First-principles data

Task: estimate the LDA result for cubic VCu [No. 221] (remark: doubtful: the cell is unstable against strain in DFT).
Answer: elastic constant C11 158.2 GPa, elastic constant C12 226.7 GPa and elastic constant C44 93.11 GPa

Q: What does PET-OMat-S (machine-learned potential) give for Mg2SSe [I-42d]?
A: The shear modulus (Hill average) is 16.76 GPa, the Young's modulus (Hill average) is 45.17 GPa, the elastic constant C11 is 62.33 GPa, the elastic constant C12 is 42.70 GPa, the elastic constant C13 is 42.97 GPa and the elastic constant C33 is 62.26 GPa.

Q: What does rVV10 give for monoclinic NbW$_2$S$_3$Te$_3$ [No. 8]?
A: The formation energy is -0.52 eV/atom.

Q: What does HSEsol give for Fr3HBr2 [P-3m1] (remark: doubtful)?
A: The hole mass (harmonic mean over directions) is 5.739 m_e.